First-principles data

Compound & Case & Method & Remark & Result \\
\hline
O diffusion along the Σ9 (114)[1-10] symmetric tilt grain boundary in fcc Rh & - & PBEsol & the same calculation in r2SCAN missed its lab check & migration barrier of the interstitial O (along [1-10]) 1.00 eV; migration barrier of the interstitial O (along [22-1]) 1.72 eV \\
O diffusion along the Cu(111)/Ti-terminated TiN(111) coincidence interface & 4:3 surface unit cells, twist angle 30°, in-plane strain in TiN of -2.4% and -2.4% & r2SCAN & this method missed its lab check; an idealized interface & migration barrier of the interstitial O (along [-101]) 0.80 eV; migration barrier of the interstitial O (along [1-21]) 0.80 eV \\
O diffusion in bulk Mo & - & RPBE & the same calculation in r2SCAN missed its lab check; the saddle lies below the minimum in this method, so it's no true barrier & migration barrier of the interstitial O -0.10 eV \\
O diffusion along the coincidence interface of Rh(111) with Ta-terminated WC-type TaN(0001) & 16:13 surface unit cells, twist angle 13.9°, in-plane strain in TaN of 1.5% and 1.5% & r2SCAN & this method missed its lab check; an idealized interface & migration barrier of the interstitial O (along [-101]) 2.50 eV; migration barrier of the interstitial O (along [1-21]) 2.50 eV \\
diffusion of oxygen along the Σ3 (111)[1-10] symmetrical tilt grain boundary in face-centered cubic copper & - & PBEsol & the same calculation in r2SCAN missed its lab check & migration barrier of the interstitial O (along [1-10]) 0.63 eV; migration barrier of the interstitial O (along [11-2]) 0.63 eV \\
O diffusion along the coincidence interface of Mo(110) with Ta-terminated WC-type TaN(0001) & matched at 15:14 surface cells, rotated by 0.4°, TaN strained by 1.4% and -0.7% & RPBE & the same calculation in r2SCAN missed its lab check; an idealized interface & migration barrier of the interstitial O (along [-111]) 1.92 eV; migration barrier of the interstitial O (along [1-12]) 1.54 eV \\
O diffusion in bulk hcp Ru & - & r2SCAN & this method missed its lab check & migration barrier of the interstitial O 1.13 eV \\